First-principles data

Crystal & Space group & Method & Result \\
\hline
Fr$_{2}$MnVS$_{4}$ & C2/c & r²SCAN+rVV10 & manganese 3d occupation number per atom 5.4; DOS-weighted average of E − E$_{VBM}$ over occupied Mn 3d states -2.86 eV; vanadium 3d occupation number per atom 3.8; DOS-weighted average of E − E$_{VBM}$ over occupied V 3d states -2.85 eV; sulfur 3p occupation number per atom 4.9; DOS-weighted average of E − E$_{VBM}$ over occupied S 3p states -3.05 eV \\
KEuBr$_{3}$ & Cmcm & r²SCAN+rVV10 & potassium 3p occupation number per atom 6.0; DOS-weighted average of E − E$_{VBM}$ over occupied K 3p states -15.35 eV; europium 5d occupation number per atom 1.2; europium 4f occupation number per atom 7.0; DOS-weighted average of E − E$_{VBM}$ over occupied Eu 4f states -0.10 eV; bromine 4p occupation number per atom 5.5 \\